DFT results

* CdSnSe (space group Cmme): r2SCAN+rVV10 bulk elastic modulus 44 GPa
* ZrRuCu (space group Cmcm): isotropic Eliashberg theory in r2SCAN T_c (isotropic Migdal–Eliashberg) 1.4 K
* Y2AuTe (space group Cmcm): DFT-r2SCAN shear modulus G 33 GPa, tensile modulus 85 GPa
* Fe3GaSi2 (space group P6/mmm): r2SCAN+DMFT at 600 K with a fixed double counting, paramagnetic, from the conductivity under 0.5 eV ħω_p (DMFT, σ(ω) integrated from 0 to 0.5 eV) 4.34 eV